We ran LDA on Mn$_3$Pt(0001) (P6$_3$/mmc) (5.9 Å slab) (remark: doubtful) and found that its density of states at the Fermi level is 1.540 states/eV per atom. We ran PBE on PtCu$_5$(010) (C2/m) (11.8 Å slab) and found that its density of states at the Fermi level is 0.351 states/eV per atom. When a (001)-cut slab of tantalum disilicide (TaSi$_2$) (approximately 8 Å thick, with Al on the outermost Si sites) is calculated with PBEsol, the density of states at the Fermi level is 0.272 states/eV per atom. We ran PBEsol on the (010) surface of PtNiSi2 (Pmc21) (11.7 Å film) and found that its density of states at the Fermi level is 0.571 states/eV per atom. When hexagonal Ag2O (P-3m1) is calculated with PBEsol, the density of states at the Fermi level is 0.686 states/eV per atom and the mean Fermi velocity is 3.583 10⁵ m/s. When MnCo$_2$ (P$\bar{3}$m1) is calculated with LDA, the density of states at the Fermi level is 1.528 states/eV per atom and the mean Fermi velocity is 2.952 10⁵ m/s. We ran PW91 on the (010) surface of NiSi (Pmmn) (8.2 Å film) and found that its density of states at the Fermi level is 0.269 states/eV per atom. When a (010)-cut slab of TaTiSi$_2$ (thickness ≈ 10 Å, indices referred to the ordered cell, V substituted for the outermost Ta) is calculated with r²SCAN, the density of states at the Fermi level is 0.333 states/eV per atom, the spin polarisation near the Fermi level is -10.85 % and the largest spin moment on one atom is 1.976 μB. When rhodium metal (Rh) is calculated with PBEsol+SOC, the density of states at the Fermi level is 1.276 states/eV per atom and the mean Fermi velocity is 6.128 10⁵ m/s. When the (100) surface of Co2NiSi6 (I4/mmm) (5.6 Å film) is calculated with PBE, the density of states at the Fermi level is 0.431 states/eV per atom. We ran PBEsol on silver indium telluride (AgInTe$_2$) (R3m) and found that its density of states at the Fermi level is 0.185 states/eV per atom and its mean Fermi velocity is 3.877 10⁵ m/s. When ordered NiGe$_{0.5}$Si$_{0.5}$ (Pmc2$_1$) is calculated with r2SCAN+rVV10, the density of states at the Fermi level is 0.277 states/eV per atom.